Computed values

barium titanium niobium oxide (Ba₂TiNbO₆) in #123, lattice fixed to that of Sr₂TiNbO₆
functional: DFT-r2SCAN
total DOS at the Fermi energy: 0.201 states/eV per atom

Ni
functional: DFT-PBE
total DOS at the Fermi energy: 1.736 states/eV per atom
average Fermi velocity: 2.783 10⁵ m/s
spin polarization near EF: -80.55 %
Hill-averaged shear modulus GH: 93.59 GPa
Hill Young's modulus EH: 242.3 GPa
elastic constant C11: 273.5 GPa
experimental value: shear modulus 79 GPa (fcc, commercial purity), Young's modulus 210 GPa (fcc), C11 245 GPa (fcc)

Fe-Pd-Ag-In compound FePdAgIn in #216, at p = 2 GPa
functional: DFT-PBEsol
total DOS at the Fermi energy: 0.696 states/eV per atom
average Fermi velocity: 4.017 10⁵ m/s
spin polarization near EF: -53.54 %
highest spin magnetic moment among all atomic sites: 3.051 μ_B

vanadium tungsten carbide (VWC₂) in #187, +2.25% [1-100]/[0001] shear strain
functional: DFT-PBE
total DOS at the Fermi energy: 0.532 states/eV per atom
average Fermi velocity: 4.716 10⁵ m/s

tantalum platinum sulfide (TaPtS₄) in #10
functional: r²SCAN+rVV10
total DOS at the Fermi energy: 0.653 states/eV per atom

TaNbN2 in P-6m2
functional: DFT (LDA)
total DOS at the Fermi energy: 0.188 states/eV per atom
average Fermi velocity: 4.652 10⁵ m/s

Co₃Mn₃AsSbP in #174, at p = 7.5 GPa
functional: rev-vdW-DF2
total DOS at the Fermi energy: 0.556 states/eV per atom
spin polarization near EF: -62.22 %
highest spin magnetic moment among all atomic sites: 2.808 μ_B

lead iron oxide (PbFeO₂) in #123
functional: DFT (LDA)
total DOS at the Fermi energy: 0.990 states/eV per atom
average Fermi velocity: 1.771 10⁵ m/s
spin polarization near EF: -88.54 %
highest spin magnetic moment among all atomic sites: 3.596 μ_B

ruthenium silicide (RuSi₂) in #225
functional: DFT-r2SCAN
total DOS at the Fermi energy: 0.793 states/eV per atom

nickel manganese telluride (NiMn₃Te₄) in #12
functional: DFT (LDA)
total DOS at the Fermi energy: 0.800 states/eV per atom
spin polarization near EF: 0.24 %
highest spin magnetic moment among all atomic sites: 2.610 μ_B

sodium scandium bismuth antimonide (NaScBi₂Sb₂) in #6
functional: DFT-PBE
remark: doubtful
total DOS at the Fermi energy: 0.512 states/eV per atom

Mo-Co-Ni compound MoCoNi in #107
functional: DFT-PBE
total DOS at the Fermi energy: 1.102 states/eV per atom
average Fermi velocity: 3.172 10⁵ m/s
spin polarization near EF: -29.18 %
highest spin magnetic moment among all atomic sites: 0.968 μ_B

Mg-Sc-Ag-Tl compound MgScAgTl in #216
functional: DFT-PBE
total DOS at the Fermi energy: 0.402 states/eV per atom
average Fermi velocity: 6.606 10⁵ m/s
Hill-averaged shear modulus GH: 27.04 GPa
Hill Young's modulus EH: 71.07 GPa
elastic constant C11: 81.56 GPa
elastic constant C12: 54.85 GPa

Co-Zr-Ti compound Co₂ZrTi₂ in #139
functional: AM05
total DOS at the Fermi energy: 1.414 states/eV per atom

CaCu5-type Cu₅Sr in #191
functional: DFT-PBEsol
remark: doubtful
total DOS at the Fermi energy: 0.501 states/eV per atom

V-W compound VW in #65, (001)-plane biaxial strain: -1%
functional: DFT-r2SCAN
total DOS at the Fermi energy: 0.890 states/eV per atom
average Fermi velocity: 5.092 10⁵ m/s

Mn-Fe-Pd compound Mn₂FePd in #123
functional: DFT-PBE
total DOS at the Fermi energy: 0.695 states/eV per atom
average Fermi velocity: 2.828 10⁵ m/s
spin polarization near EF: 48.00 %
highest spin magnetic moment among all atomic sites: 3.158 μ_B

magnesium cobalt telluride (MgCoTe₂) in #115
functional: DFT-r2SCAN
remark: not the ground state
total DOS at the Fermi energy: 0.349 states/eV per atom
average Fermi velocity: 2.216 10⁵ m/s

TaSnS₂Se₂ in #156
functional: DFT (LDA)
total DOS at the Fermi energy: 0.486 states/eV per atom

bcc Sn, at p = 0.5 GPa
functional: PW91
total DOS at the Fermi energy: 0.602 states/eV per atom
average Fermi velocity: 14.49 10⁵ m/s

ordered SnS₀.₅Te₀.₂₅Se₀.₂₅ in #6, lattice fixed to that of Ge₄S₂TeSe
functional: rVV10
total DOS at the Fermi energy: 0.044 states/eV per atom

PtSeTe in P3m1, at 2 GPa
functional: LAK
total DOS at the Fermi energy: 0.289 states/eV per atom
average Fermi velocity: 4.994 10⁵ m/s

fcc Ir in Fm-3m
functional: PW91
total DOS at the Fermi energy: 0.923 states/eV per atom
average Fermi velocity: 8.037 10⁵ m/s

NbWS₂Te₂ in #156, uniaxial strain ε = -3% along [11-20]
functional: DFT-r2SCAN
total DOS at the Fermi energy: 0.790 states/eV per atom

Zr-Ta compound ZrTa in #65
functional: DFT-PBEsol
total DOS at the Fermi energy: 1.651 states/eV per atom
average Fermi velocity: 4.356 10⁵ m/s
Hill-averaged shear modulus GH: 34.87 GPa
Hill Young's modulus EH: 96.71 GPa
VRH Poisson's ratio: 0.387
longitudinal acoustic velocity (polycrystalline average): 4.027 km/s

Mo in Im-3m
functional: DFT-PBE
total DOS at the Fermi energy: 0.623 states/eV per atom
average Fermi velocity: 7.730 10⁵ m/s

InTlNP in #160, at p = 3 GPa
functional: PBE+D3(BJ)
total DOS at the Fermi energy: 0.189 states/eV per atom

palladium nickel silicide (PdNiSi) in #216
functional: DFT-r2SCAN
total DOS at the Fermi energy: 0.550 states/eV per atom
average Fermi velocity: 7.369 10⁵ m/s

AlPbSiH in #156, lattice fixed to that of BaAlSiH
functional: rVV10
total DOS at the Fermi energy: 0.161 states/eV per atom
average Fermi velocity: 4.855 10⁵ m/s

Mg-Al compound MgAl₇ in #166
functional: DFT (LDA)
total DOS at the Fermi energy: 0.389 states/eV per atom

B2NSb in P3m1
functional: DFT (LDA)
total DOS at the Fermi energy: 0.201 states/eV per atom
average Fermi velocity: 4.170 10⁵ m/s

ReWS₂Se₂ in #187, at p = 2 GPa
functional: PBE+D3(BJ)
remark: doubtful
total DOS at the Fermi energy: 0.344 states/eV per atom